Simulation summary

Si2H6 adsorbed on bare GaN(10-10), coverage 1.01 per nm², reacted: split into Si2H4 (on N) and 2 × H (on Ga), 2 Si-H bonds opened / RPBE-D3//r2SCAN+rVV10 (remark: not checked against measurements; other products may be lower) / reactive adsorption energy from the gas (negative if exothermic) -3.84 eV